Relaxed structures from a DFT study of the gas-phase protolysis Ta(NH2)Cl4 + NH3 → Ta(NH2)2Cl3 + HCl

They can include metastable forms and fragments. Learned potentials proposed many of the starting structures.

The reactants' complex (4 Cl, 5 H, 2 N and 1 Ta atoms, singlet), relaxed in ωB97X-D3(BJ):
12
pbc="F F F"
Ta 0.172 -0.113 -0.328
Cl 2.201 0.431 0.681
Cl -1.945 -0.59 -1.18
Cl 0.078 -2.087 0.957
Cl -0.146 2.159 -0.872
N 1.051 -0.761 -1.935
H 0.563 -1.136 -2.738
H 2.053 -0.771 -2.072
N -0.887 0.642 1.647
H -1.062 1.642 1.622
H -1.772 0.157 1.768
H -0.307 0.428 2.453
